Calculated properties

With DFT (r2SCAN), we obtain for ZnGaON (space group Pmc21) an electron DOS mass m$_{de}$ of 0.19 mₑ, a N$_{c}$ at 300 K of 2e+18 cm⁻³, a gap to the next-higher conduction band of 3.30 eV, an effective mass of a hole (m*$_{h}$) of 1.4 mₑ, an effective hole mass for density of states calculations of 2.0 mₑ and a hole effective density of states (Nv) at 300 K of 6.9e+19 cm⁻³.
Calculations on monoclinic Tl₂Ca₂USe₆ (space group C2/m) with r²SCAN+rVV10 yield an electron DOS mass m$_{de}$ of 25 mₑ, a N$_{c}$ at 300 K of 3.2e+21 cm⁻³, a gap to the next-higher conduction band of 0.21 eV, an effective mass of a hole (m*$_{h}$) of 1.5 mₑ, an effective hole mass for density of states calculations of 4.3 mₑ and a hole effective density of states (Nv) at 300 K of 2.3e+20 cm⁻³.
Calculations on orthorhombic yttrium manganate (space group Pnma) with r²SCAN+U yield an electron DOS mass m$_{de}$ of 2.1 mₑ, a N$_{c}$ at 300 K of 7.7e+19 cm⁻³, an energy distance to the next-lowest conduction band with the same spin orientation of 0.44 eV, a spin splitting between the conduction band edges of 1.92 eV, an effective mass of a hole (m*$_{h}$) of 2.6 mₑ and an effective hole mass for density of states calculations of 2.8 mₑ.
Calculations on Li$_{2}$YBiS$_{4}$ (space group P2/m) with DFT (r2SCAN) yield an electron DOS mass m$_{de}$ of 1.5 mₑ, a N$_{c}$ at 300 K of 4.4e+19 cm⁻³, a gap to the next-higher conduction band of 0.06 eV, an effective mass of a hole (m*$_{h}$) of 0.45 mₑ, an effective hole mass for density of states calculations of 0.57 mₑ and a hole effective density of states (Nv) at 300 K of 1.1e+19 cm⁻³.
With DFT (r2SCAN), we obtain for TlSr$_{3}$RhO$_{6}$ (space group R$\bar{3}$c) an electron DOS mass m$_{de}$ of 0.58 mₑ, a N$_{c}$ at 300 K of 1.1e+19 cm⁻³, a gap to the next-higher conduction band of 0.78 eV, an effective mass of a hole (m*$_{h}$) of 2.9 mₑ, an effective hole mass for density of states calculations of 6.5 mₑ and a hole effective density of states (Nv) at 300 K of 4.2e+20 cm⁻³.
With DFT (r2SCAN), we obtain for Tl$_{2}$GaPaF$_{8}$ (space group I$\bar{4}$m2) an electron DOS mass m$_{de}$ of 30 mₑ, a N$_{c}$ at 300 K of 4.2e+21 cm⁻³, a gap to the next-higher conduction band of 0.00 eV, an effective mass of a hole (m*$_{h}$) of 2.4 mₑ, an effective hole mass for density of states calculations of 4.0 mₑ and a hole effective density of states (Nv) at 300 K of 2e+20 cm⁻³.
With DFT (r2SCAN), we obtain for CaEu(OH)$_{2}$Cl$_{2}$ (space group P3m1) an electron DOS mass m$_{de}$ of 0.27 mₑ, a N$_{c}$ at 300 K of 3.5e+18 cm⁻³, an energy distance to the next-lowest conduction band with the same spin orientation of 0.70 eV, a spin splitting between the conduction band edges of 0.16 eV, an effective mass of a hole (m*$_{h}$) of 21 mₑ and an effective hole mass for density of states calculations of 15 mₑ.
Calculations on NaVIO6 (space group P312) with DFT (r2SCAN) yield an electron DOS mass m$_{de}$ of 11 mₑ, a N$_{c}$ at 300 K of 8.9e+20 cm⁻³, an energy distance to the next-lowest conduction band with the same spin orientation of 0.13 eV, an effective mass of a hole (m*$_{h}$) of 4.9 mₑ, an effective hole mass for density of states calculations of 5.0 mₑ and a hole effective density of states (Nv) at 300 K of 2.8e+20 cm⁻³.